{"compound": "titanium manganese iridium germanide TiMnIrGe", "space_group": "F4̄3m", "system": "(110) slab, 6.3 Å film", "method": "r2SCAN meta-GGA", "remark": "doubtful: it includes the strain energy of another functional's geometry", "γ_surf [J/m2]": 1.59}
{"compound": "CsCl-type RhZn(110) surface", "system": "18.9 Å film", "method": "r²SCAN+SOC", "γ_surf [J/m2]": 1.90}
{"compound": "rubidium chromium fluoride RbCrF₆", "space_group": "R3̄", "system": "(112̄0) slab, 11.3 Å film", "method": "GGA-PBEsol", "γ_surf [J/m2]": 0.08}
{"compound": "ordered CdSe₀.₅Te₀.₅(100) surface", "space_group": "P4/nmm", "system": "6.2 Å film", "method": "PET-OMat-S (machine-learned potential)", "γ_surf [J/m2]": 0.38}